First-principles data

TaMo₃C₄ (space group Pm-3m) by r2SCAN → formation energy per atom -0.10 eV/atom
Ga₃Al₂PAs₄ (010) surface (space group Cm), t_film = 8.0 Å by HSE06 → electron affinity 3.90 eV